compound, space group, functional, result
NiAg6F8, R-3, r²SCAN+U, EFG tensor eigenvalue Vzz for Ag -5.78 ×10²¹ V/m²; ηQ(Ag) 0.97; EFG tensor eigenvalue Vzz for Ni -0.032 ×10²¹ V/m²; ηQ(Ni) 0.00; modulus of the nickel nuclear quadrupole coupling e²Qq/h 0.126 MHz; max. NQR freq. (Ni) 0.063 MHz
Mg2SeBr2, R-3m, r²SCAN+rVV10, me* 0.48 m₀